First-principles data

Cd3Hg2Zn2S7 (space group R3m)
functional: GAM
remark: doubtful: it includes the strain energy of another functional's geometry
formation energy: -0.37 eV per atom

Au3K2CsC6 (space group C2/m)
functional: PBEsol
remark: doubtful: it relaxed to a cell whose proportions differ from the given one's by over 8%
formation energy: 0.26 eV per atom

ZrCr5MoP4 (space group Amm2)
functional: PBEsol
formation energy: -0.66 eV per atom

ordered YP0.8Sb0.2 (space group R-3m)
functional: PBEsol
formation energy: -1.58 eV per atom

Mg2Sc2Ag3Zn (space group P-4m2)
functional: AM05
remark: doubtful: it includes the strain energy of another functional's geometry
formation energy: -0.28 eV per atom

MgSbTe2Br (space group C2/m)
functional: r2SCAN
formation energy: -0.76 eV per atom

In4Sr3Ge2 (space group C2/m)
functional: HSE06
remark: doubtful: it includes the strain energy of another functional's geometry
formation energy: -0.49 eV per atom

Cr8C5P3 (space group C2)
functional: PBEsol
formation energy: 0.12 eV per atom